DFT results

Lu₃Ni₈Al (P6₃/mmc, hexagonal) by r²SCAN => L* 81, CIELAB red-green coordinate a* -1, b* 4, chroma in the CIE L*a*b* colour space 4